When Y2W2O7 in C2/m is calculated with r2SCAN+U, the shear elastic modulus is 95.6 GPa, the Young's modulus is 246 GPa, the Poisson's ratio is 0.29, the ρ_calc is 7.98 g/cm^3, the bulk modulus of elasticity is 193 GPa and the Ranganathan–Ostoja-Starzewski anisotropy index is 0.06.
When NaLi3GeO4 in I4_1/a is calculated with DFT-r2SCAN, the shear elastic modulus is 34.0 GPa, the Young's modulus is 86.9 GPa, the Poisson's ratio is 0.28, the ρ_calc is 3.10 g/cm^3, the bulk modulus of elasticity is 64.9 GPa and the Ranganathan–Ostoja-Starzewski anisotropy index is 0.75.
When AgB2S4O16 in P-1 is calculated with DFT-r2SCAN, the shear elastic modulus is 12.6 GPa, the Young's modulus is 32.4 GPa, the Poisson's ratio is 0.28, the ρ_calc is 2.86 g/cm^3, the bulk modulus of elasticity is 20.1 GPa and the Ranganathan–Ostoja-Starzewski anisotropy index is 7.4.
We ran DFT-r2SCAN on VNiPt4 in Cmmm and found that its shear elastic modulus is 92.6 GPa, its Young's modulus is 247 GPa, its Poisson's ratio is 0.34, its ρ_calc is 17.5 g/cm^3, its bulk modulus of elasticity is 250 GPa and its Ranganathan–Ostoja-Starzewski anisotropy index is 0.48.